Simulation summary

crystal; symmetry; functional; remark; magnetization M [μB per atom]
orthorhombic BaSbO2Br; Cmcm; r2SCAN meta-GGA; -; 0.0
trigonal BiSb2; P-3m1; r²SCAN+rVV10; -; 0.0
trigonal Cu2PtBr6; P-31m; r²SCAN+rVV10; -; 0.0
KRh2P2; I4/mmm; r2SCAN meta-GGA; -; 0.0
hexagonal Li5BaCu3; P6/mmm; r2SCAN meta-GGA; -; 0.1
BaTaNbO6; P-6; DFT (PBEsol); -; 0.0
Ni3ZnN; Cmcm; r2SCAN meta-GGA; -; 0.0
tetragonal CaBeAsF; P4/nmm; r2SCAN meta-GGA; -; 0.0
hexagonal Zr6BePb2; P-62m; DFT (PBE); -; 0.0
tetragonal YC2; -; r2SCAN meta-GGA; -; 0.0
hexagonal LaNiCdH2; P63/mmc; r2SCAN meta-GGA; -; 0.0
rhombohedral PtGeSe; R3; r²SCAN+rVV10; -; 0.0
orthorhombic KMg2In4; Cmmm; DFT (PBE); -; 0.0
Ba3FeN3; P63/m; r2SCAN meta-GGA; -; 0.0
Li2AgBr2Cl; P-3m1; r2SCAN meta-GGA; -; 0.0
rhombohedral LaBi2O4Cl; R-3m; r2SCAN meta-GGA; -; 0.0
rhombohedral Li2FeTcO6; R-3; r²SCAN+U; -; 0.0
rhombohedral Tl2CuIn3Se6; R3m; r2SCAN meta-GGA; -; 0.0
orthorhombic GeS2; Fdd2; r²SCAN+rVV10; -; 0.0
rhombohedral AgHg3SbO6; R-3c; r2SCAN meta-GGA; -; 0.0
orthorhombic Pr2O2Se; Amm2; r2SCAN meta-GGA; 4f moments left out; 0.0
hexagonal LiAu5; P-62m; r2SCAN meta-GGA; -; 0.0
trigonal AcAl2Si2; P-3m1; r2SCAN meta-GGA; -; 0.0
monoclinic SnP2S7; C2; r2SCAN meta-GGA; -; 0.0